DFT results

[r2SCAN] C dangling bond (backed by three Si, a C adatom over a second-layer C) with added H near the interface of nitrided SiO2 on the polar faces of 4H-SiC, 0.4 Å deep in nitrided amorphous SiO2, counted from interface 1 (Si face (0001) of 4H-SiC) (remark: one site in one model; a lower structure may be missing; the same calculation in HSE06 missed its lab check): detachment energy of hydrogen as a free atom, with the charge state staying at 0 = 4.56 eV, energy gained on binding a free H atom with the Fermi level at the top of the 4H-SiC valence band = 2.51 eV, binding energy relative to an isolated H atom with the Fermi level at midgap of 4H-SiC (positive = bound) = 3.81 eV, E_b vs. free H atom (E_F = E_c of 4H-SiC, > 0 if bound) = 4.56 eV